Simulation summary

crystal; symmetry; case; theory; result
BaS3; P-421m; substitutional nitrogen impurity at the sulfur site, Wyckoff 4e, fractional coordinates (0.18, 0.68, 0.48), defect formation energy minimized over allowed chemical potentials; r²SCAN+rVV10 with HSE06 band edges; "energy of formation for net charge +1 with the electron chemical potential at the VBM 2.40 eV; energy of formation for net charge 0 with the electron chemical potential at the VBM 2.90 eV; energy of formation for net charge -1 with the electron chemical potential at the VBM 4.63 eV"
CdCuAgSiTe4; I-4; substitutional strontium impurity at the silver site, at the chemical potential limit most favorable to the defect; r²SCAN+rVV10 with HSE06 band edges; "energy of formation for net charge +1 with the electron chemical potential at the VBM 1.46 eV; energy of formation for net charge 0 with the electron chemical potential at the VBM 2.61 eV"